Calculated properties

Compound & Symmetry & Case & Method & Remark & Lowest stable charge state [e] \\
\hline
YAG (yttrium aluminium garnet) & Ia$\bar{3}$d & Re replacing Y & DD-RSH-CAM & - & -2 \\
rhombohedral yttrium oxide fluoride & - & Bi replacing Y & HSE06 & a further charge may be stable & 0.00 \\
wurtzite beryllium monoxide & - & interstitial Ag atom & DD-RSH-CAM & a lower state may be missing; the guest may have taken a host atom's site; the carriers may be the host's own; a further charge may be stable; this method missed its lab check & -1 \\
ordered AlSb$_{0.5}$As$_{0.5}$ & P$\bar{4}$m2 & interstitial N atom, alloy with ordered site occupancies & r2SCAN+rVV10 with HSE06 band edges & a lower state may be missing; a charge may not be stable & -3 \\
ordered Mg$_{0.125}$Zn$_{0.875}$Se & F$\bar{4}$3m & interstitial Ti atom, alloy with ordered site occupancies & r2SCAN with HSE06 band edges & a lower state may be missing; a further charge may be stable & 0.00 \\
ordered Sc$_{0.125}$Al$_{0.875}$N & Cm & Er replacing Sc, alloy with ordered site occupancies & DD-RSH-CAM & a further charge may be stable & 0.00 \\
monoclinic As2Se3 & P21/c & interstitial Au & HSE06 & a lower state may be missing; a further charge may be stable; this method missed its lab check & -1 \\
monoclinic hafnium(IV) oxide & P2$_{1}$/c & interstitial B atom & DD-RSH-CAM & a lower state may be missing; a further charge may be stable; this method missed its lab check & -3 \\